Calculated properties

According to LAK, W2CoB2 (Immm) (r2SCAN structure, axes a < b < c) has a ballistic-limit conductance per cross-sectional area, current crossing the (111) plane of 0.739 ×10¹⁵ S/m².
According to r2SCAN+rVV10, the reaction CoCp2 → C10H9Co* + H* (by C-H scission; CoCp2 = bis(cyclopentadienyl)cobalt) at a full inhibitor layer of aniline (bound by aniline → C6H6N* + ½ H2; 5.4 per nm²), less one molecule per cell, on clean (111) facet of Cu (simulation cell cross-section 1.48 nm²) (remark: an unconfirmed saddle) has a TS bond length of the reacting C–H pair of 1.77 Å, a TS bond length of the reacting H–Cu pair of 1.64 Å and a TS bond length of the reacting C–Cu pair of 1.96 Å.
At the r2SCAN + Boltzmann transport with a constant mean free path level, Sc₂Ir (Fd3̄m) (r2SCAN lattice parameters and atomic positions) (remark: this method missed its lab check) shows an apparent Hall density at T = 295 K based on the magnitude of the average R_H of 1.02 ×10²² cm⁻³ and a Hall mobility per nanometre of carrier mean free path (T = 295 K) of 2.07 cm²/(V s).
According to r2SCAN, a Ga atom (bonded to 5 O; 3.90 Å from the defect) at interstitial H (charge +1; as a hydroxyl; nearest metals Zn at 2.2 Å, Ga at 2.4 Å, Zn at 2.6 Å, Zn at 2.7 Å and In at 2.7 Å) in amorphous InGaZnO4 (cooled at 270 K/ps) (remark: not checked against measurements; a learned potential made the glass; without the cell's charged background, about 0.2 eV higher per unit of positive charge; with the core hole its sign may differ) has an initial-state ΔBE(Ga 1s) vs. the Ga mean in the defect-free film of 0.32 eV and an initial-state Ga 1s core-level binding energy shift relative to the same atom in the defect-free structure of -0.06 eV.
At the optB88-vdW//rev-vdW-DF2 level, CH₂N(CH)CHC(ads) → CH₂N(C)CHC(ads) + H(ads) on Ni-terminated δ-Ni₂Si(100) (axes b < a < c) (remark: the same calculation in rev-vdW-DF2 missed its lab check) shows an activation energy (E_a) relative to the adsorbed reactant state of 0.78 eV.
According to r2SCAN on r2SCAN+rVV10 geometries, a C atom (bonded to O and Cr; one of 2 alike) of intact adsorbed Cr(CO)6 on bare RuAl(110) surface (1.00 nm⁻² coverage) (remark: at best metastable, as a reacted form is lower) has a Bader effective charge of carbon in the ground state of 0.95 e, a Bader atomic charge q(C) in the core-hole final state, hole charge counted of 0.29 e and a number of electrons gained by the adsorbate on core-hole formation from Bader analysis, which overestimates the charge transfer of 0.93.
According to HISS, N on O's site in amorphous In-Ga-Zn oxide (In:Ga:Zn = 10:1:1) (at an O site originally bonded to In at 2.11 Å, In at 2.18 Å, In at 2.20 Å, In at 2.44 Å) (remark: a learned potential made the glass; not checked against measurements, and a related check on crystals missed; one site in one model) has a reaction energy for filling the oxygen vacancy with ½N₂ (charge state 0 → -1, Fermi level at the CBM, negative if favorable) of 0.34 eV and a reaction energy for filling the oxygen vacancy with ½N₂ (charge state +2 → -1, Fermi level at the CBM, negative if favorable) of 0.40 eV.
According to HSE06, interstitial H near the interface of SiO2 on Si0.75Ge0.25(001) strained to Si (6.8 Å into the Si0.75Ge0.25 from interface 2, bonded to 1 Ge + 1 Si at charge +1, bonded to 1 Si at charge -1) (remark: one site in one model; this method missed its lab check) has a Fermi-contact term A_iso for Ge-73, atom of highest spin density, q = 0 of -72.1 MHz.
At the r2SCAN+rVV10 level, an inhibitor layer of N,N-dimethylaniline (bound by PhNMe2 → C8H10N* + ½ H2) on bare TiN(100) surface (A = 1.78 nm², θ = 0.6 molecules nm⁻²) (remark: its electronic state is in doubt) shows a mean d_N-Ti at the adsorbate-surface interface of 2.41 Å, a mean d_C-Ti at the adsorbate-surface interface of 2.22 Å, a mean charge of a molecule's largest adsorbed fragment from Bader analysis of -0.65 e and a change in the cell's dipole moment from the uninhibited surface (positive if its positive end points outward) of -0.09 e Å.
According to ωB97X-D3(BJ), the transition state for H₂O + cyclo[OSiH₂OSiH₂OSiH₂OSiH₂] → HOSiH₂OSiH₂OSiH₂OSiH₂OH in the gas phase (singlet path; second reactant: a molecular model of a siloxane ring of four Si; surface modeled: silica) has a r_H–O (breaking bond) of 1.37 Å, a Mayer bond order (MBO) of the H–O bond being broken of 0.33, a r_Si–O (breaking bond) of 1.83 Å, a Mayer bond order (MBO) of the Si–O bond being broken of 0.70, a r_H–O (forming bond) of 1.09 Å and a Mayer bond order between the bond-forming H and O atoms of 0.59.
According to PBEsol + Landauer transport, the Σ13 (31-40)[0001] symmetric tilt grain boundary in hcp Ti (remark: the same calculation in r2SCAN missed its lab check; a lower structure may exist; its magnetic state is unsure) has a specific resistance (resistance × area) of 2.28 fΩ m², an average probability of electron reflection of 58.9 % and a Landauer conductance per unit cross-sectional area of 0.2585 ×10¹⁵ S/m².
According to r2SCAN+rVV10, anatase TiO2 with 1 Be for Ti and 1 O vacancy in 16 formula units (lowest arrangement found, stress-free, space group P1) (remark: not checked against measurements) has an average distance from Ti to its bonded neighbors of 1.932 Å, a shortest Ti bond length of 1.778 Å, an effective coordination number (ECN) of titanium of 5.7, a largest titanium shift from the ideal position of 0.29 Å, an average distance from Be to its bonded neighbors of 1.563 Å and a shortest Be bond length of 1.548 Å.